Within r²SCAN, SnIn4MnS8 (space group R3m, #160) is found to have a maximum ρλ over the transport axes of 123 ×10⁻¹⁶ Ω m² and a current spin polarization of 45 %. Within r²SCAN, Y2Pd3AgSn4 (space group P-4m2) is found to have a maximum ρλ over the transport axes of 17.3 ×10⁻¹⁶ Ω m². Within r²SCAN, FeMo3 (space group Cmmm, #65) is found to have a maximum ρλ over the transport axes of 25.1 ×10⁻¹⁶ Ω m². Within r²SCAN, Ga2ZnV6 (space group P-1, #2) is found to have a maximum ρλ over the transport axes of 41.6 ×10⁻¹⁶ Ω m². Within r²SCAN, AuAgYbSi2 (space group I-4m2, #119) is found to have a maximum ρλ over the transport axes of 16.5 ×10⁻¹⁶ Ω m². SnIrY (space group P-62m, #189) was studied in r²SCAN, where its maximum ρλ over the transport axes equals 25.2 ×10⁻¹⁶ Ω m². Au2Ag3Sc3 (space group P-62m, #189) was studied in r²SCAN, where its maximum ρλ over the transport axes equals 21.6 ×10⁻¹⁶ Ω m². ordered Sr0.5Ca0.5Pt (space group P-6m2, #187) was studied in r²SCAN, where its maximum ρλ over the transport axes equals 42.1 ×10⁻¹⁶ Ω m². AlZn2MgLa4 (space group R-3m, #166) was studied in r²SCAN, where its maximum ρλ over the transport axes equals 19.5 ×10⁻¹⁶ Ω m². Ru5W2SiB2 (space group P4/mbm, #127) was studied in r²SCAN, where its maximum ρλ over the transport axes equals 38.8 ×10⁻¹⁶ Ω m². FeMnCuS4 (space group P4_122, #91) was studied in r²SCAN, where its maximum ρλ over the transport axes equals 815 ×10⁻¹⁶ Ω m². LaMnAgGe2 (space group I-4m2) was studied in r²SCAN, where its maximum ρλ over the transport axes equals 27.1 ×10⁻¹⁶ Ω m² and its current spin polarization equals 42 %. Ti4ZnBi2 (space group I4/mcm) was studied in r²SCAN, where its maximum ρλ over the transport axes equals 37.7 ×10⁻¹⁶ Ω m² and its current spin polarization equals 2 %. Within r²SCAN, Zn3Ag2 (space group R-3m, #166) is found to have a maximum ρλ over the transport axes of 9.82 ×10⁻¹⁶ Ω m². Al3Ag6Mg (space group P2_1/m, #11) was studied in r²SCAN, where its maximum ρλ over the transport axes equals 17.9 ×10⁻¹⁶ Ω m². RuY2 (space group I4/mmm, #139) was studied in r²SCAN+rVV10, where its maximum ρλ over the transport axes equals 27.8 ×10⁻¹⁶ Ω m². Sn6MgBa (space group P4/mmm, #123) was studied in r²SCAN, where its maximum ρλ over the transport axes equals 86.2 ×10⁻¹⁶ Ω m². Within r²SCAN, AlAgMg2 (space group Pmmm, #47) is found to have a maximum ρλ over the transport axes of 11.2 ×10⁻¹⁶ Ω m². Ga9Co3Tm2 (space group Cmcm, #63) was studied in r²SCAN, where its maximum ρλ over the transport axes equals 39.7 ×10⁻¹⁶ Ω m². Within r²SCAN, IrDyGe (space group Pnma, #62) is found to have a maximum ρλ over the transport axes of 36.8 ×10⁻¹⁶ Ω m². Ni3Ca4C5 (space group C2/m, #12) was studied in r²SCAN, where its maximum ρλ over the transport axes equals 158 ×10⁻¹⁶ Ω m². CuRu4Ti5 (space group P4/mmm, #123) was studied in r²SCAN, where its maximum ρλ over the transport axes equals 24.0 ×10⁻¹⁶ Ω m². Within r²SCAN, Ga4RhMg (space group Pmma, #51) is found to have a maximum ρλ over the transport axes of 28.3 ×10⁻¹⁶ Ω m². Sc6BiSb2Te3 (space group C2/m) was studied in r²SCAN+rVV10, where its maximum ρλ over the transport axes equals 23.0 ×10⁻¹⁶ Ω m².